DFT results

Formula	Symmetry	System	Functional	γ<sub>surf</sub> [J/m^2]
Bi2Sn2Te2S3	P-3m1	(0001) surface	r²SCAN+rVV10	0.1
RbZnSn3	Cmcm	(021) surface	r2SCAN	0.4
Fe2Rh5Ge	Pbam	(041) surface	r2SCAN	2.0
Fe13Co2	C2/m	(111) surface	r2SCAN	2.7